Calculated properties

| formula | space group | method | result |
|---|---|---|---|
| BaAgCu$_2$Cl$_6$ | P$\bar{1}$, #2 | r2SCAN+U+rVV10 | mean Bader basin volume V$_{Bader}$ of Ag 17.8 Å³; mean Bader basin volume V$_{Bader}$ of Ba 27.7 Å³; mean Bader basin volume V$_{Bader}$ of Cu 17.1 Å³; mean Bader basin volume V$_{Bader}$ of Cl 30.7 Å³ |
| NaScTe$_4$ | P4/nbm, #125 | r2SCAN+rVV10 | mean Bader basin volume V$_{Bader}$ of Na 10.1 Å³; mean Bader basin volume V$_{Bader}$ of Sc 12.1 Å³; mean Bader basin volume V$_{Bader}$ of Te 37.5 Å³ |
| La2CrNpS6 | P21/c | DFT (r2SCAN) | mean Bader basin volume V$_{Bader}$ of La 21.2 Å³; mean Bader basin volume V$_{Bader}$ of Cr 10.0 Å³; mean Bader basin volume V$_{Bader}$ of Np 19.7 Å³; mean Bader basin volume V$_{Bader}$ of S 27.0 Å³ |
| CrNiB3 | Cmcm | DFT (r2SCAN) | mean Bader basin volume V$_{Bader}$ of Cr 8.1 Å³; mean Bader basin volume V$_{Bader}$ of Ni 9.2 Å³; mean Bader basin volume V$_{Bader}$ of B 7.3 Å³ |
| InAgCl4 | P-42c | r2SCAN+rVV10 | mean Bader basin volume V$_{Bader}$ of Ag 23.9 Å³; mean Bader basin volume V$_{Bader}$ of In 17.4 Å³; mean Bader basin volume V$_{Bader}$ of Cl 32.5 Å³ |
| Cd$_2$(PO$_4$)F | C2/c, #15 | DFT (r2SCAN) | mean Bader basin volume V$_{Bader}$ of Cd 14.7 Å³; mean Bader basin volume V$_{Bader}$ of P 2.8 Å³; mean Bader basin volume V$_{Bader}$ of O 14.9 Å³; mean Bader basin volume V$_{Bader}$ of F 13.7 Å³ |
| K$_2$UPuS$_4$ | P2/m, #10 | r2SCAN+rVV10 | mean Bader basin volume V$_{Bader}$ of K 20.9 Å³; mean Bader basin volume V$_{Bader}$ of U 21.3 Å³; mean Bader basin volume V$_{Bader}$ of Pu 21.1 Å³; mean Bader basin volume V$_{Bader}$ of S 32.6 Å³ |
| K$_2$In$_2$Te$_3$ | C2/m, #12 | r2SCAN+rVV10 | mean Bader basin volume V$_{Bader}$ of K 23.1 Å³; mean Bader basin volume V$_{Bader}$ of In 27.8 Å³; mean Bader basin volume V$_{Bader}$ of Te 52.9 Å³ |
| Nb2FeB2 | Cmmm | DFT (r2SCAN) | mean Bader basin volume V$_{Bader}$ of Nb 12.8 Å³; mean Bader basin volume V$_{Bader}$ of Fe 13.7 Å³; mean Bader basin volume V$_{Bader}$ of B 9.2 Å³ |
| CoNiPt | I4mm, #107 | DFT (r2SCAN) | mean Bader basin volume V$_{Bader}$ of Co 10.4 Å³; mean Bader basin volume V$_{Bader}$ of Ni 10.8 Å³; mean Bader basin volume V$_{Bader}$ of Pt 16.1 Å³ |
| CaLaCuSe$_3$ | Pnma, #62 | r2SCAN+rVV10 | mean Bader basin volume V$_{Bader}$ of Ca 14.2 Å³; mean Bader basin volume V$_{Bader}$ of La 21.4 Å³; mean Bader basin volume V$_{Bader}$ of Cu 14.6 Å³; mean Bader basin volume V$_{Bader}$ of Se 30.6 Å³ |
| Co5Rh2 | C2/c | DFT (r2SCAN) | mean Bader basin volume V$_{Bader}$ of Co 10.6 Å³; mean Bader basin volume V$_{Bader}$ of Rh 14.8 Å³ |
| C$_{10}$H$_6$Br$_4$Cl$_2$HgN$_2$ | P$\bar{4}$b2, #117 | r2SCAN+rVV10 | mean Bader basin volume V$_{Bader}$ of Hg 19.0 Å³; mean Bader basin volume V$_{Bader}$ of C 10.0 Å³; mean Bader basin volume V$_{Bader}$ of N 13.4 Å³; mean Bader basin volume V$_{Bader}$ of H 5.5 Å³; mean Bader basin volume V$_{Bader}$ of Br 35.0 Å³; mean Bader basin volume V$_{Bader}$ of Cl 29.2 Å³ |
| CrFeRh$_6$ | P4/mmm, #123 | DFT (r2SCAN) | mean Bader basin volume V$_{Bader}$ of Cr 9.5 Å³; mean Bader basin volume V$_{Bader}$ of Fe 10.0 Å³; mean Bader basin volume V$_{Bader}$ of Rh 14.8 Å³ |
| MnCoB$_2$ | Pmn2$_1$, #31 | DFT (r2SCAN) | mean Bader basin volume V$_{Bader}$ of Mn 8.6 Å³; mean Bader basin volume V$_{Bader}$ of Co 9.0 Å³; mean Bader basin volume V$_{Bader}$ of B 7.2 Å³ |
| ZrCu$_4$Al | P6/mmm, #191 | DFT (r2SCAN) | mean Bader basin volume V$_{Bader}$ of Zr 14.2 Å³; mean Bader basin volume V$_{Bader}$ of Cu 15.1 Å³; mean Bader basin volume V$_{Bader}$ of Al 10.3 Å³ |
| Po2Se | P63mc | r2SCAN+rVV10 | mean Bader basin volume V$_{Bader}$ of Po 33.0 Å³; mean Bader basin volume V$_{Bader}$ of Se 32.4 Å³ |
| Sc$_2$AuAl$_2$ | P4/mbm, #127 | DFT (r2SCAN) | mean Bader basin volume V$_{Bader}$ of Sc 12.6 Å³; mean Bader basin volume V$_{Bader}$ of Au 35.4 Å³; mean Bader basin volume V$_{Bader}$ of Al 17.6 Å³ |
| MgPdTeO$_6$ | P$\bar{3}$1c, #163 | DFT (r2SCAN) | mean Bader basin volume V$_{Bader}$ of Mg 5.1 Å³; mean Bader basin volume V$_{Bader}$ of Pd 10.7 Å³; mean Bader basin volume V$_{Bader}$ of Te 8.5 Å³; mean Bader basin volume V$_{Bader}$ of O 12.8 Å³ |
| Y$_3$Co$_3$Zn | Cmcm, #63 | DFT (r2SCAN) | mean Bader basin volume V$_{Bader}$ of Y 17.0 Å³; mean Bader basin volume V$_{Bader}$ of Co 21.2 Å³; mean Bader basin volume V$_{Bader}$ of Zn 19.4 Å³ |
| Mg5FeRh6 | Immm | DFT (r2SCAN) | mean Bader basin volume V$_{Bader}$ of Mg 5.1 Å³; mean Bader basin volume V$_{Bader}$ of Fe 11.0 Å³; mean Bader basin volume V$_{Bader}$ of Rh 22.8 Å³ |
| NpCuCl6 | C2/m | r2SCAN+U+rVV10 | mean Bader basin volume V$_{Bader}$ of Cu 10.9 Å³; mean Bader basin volume V$_{Bader}$ of Np 18.4 Å³; mean Bader basin volume V$_{Bader}$ of Cl 29.3 Å³ |
| V$_2$FeAl | I4/mmm, #139 | DFT (r2SCAN) | mean Bader basin volume V$_{Bader}$ of V 12.6 Å³; mean Bader basin volume V$_{Bader}$ of Fe 16.3 Å³; mean Bader basin volume V$_{Bader}$ of Al 11.2 Å³ |
| Sr$_2$Pd$_3$AgAl$_4$ | P$\bar{4}$m2, #115 | DFT (r2SCAN) | mean Bader basin volume V$_{Bader}$ of Sr 18.6 Å³; mean Bader basin volume V$_{Bader}$ of Pd 31.6 Å³; mean Bader basin volume V$_{Bader}$ of Ag 26.1 Å³; mean Bader basin volume V$_{Bader}$ of Al 11.8 Å³ |